* InGa3Al2N6 (Cm), +2% uniaxial strain along [010], other dimensions held: DFT-r2SCAN hole mass (harmonic mean over directions) 0.533 m_e, energy relative to the unstrained cell 4.827 meV/atom, uniaxial stress, positive in tension 6.508 GPa
* Mo3WS8, nanosheet, +3.2% biaxial strain in its plane: DFT-PBE ionization energy 5.67 eV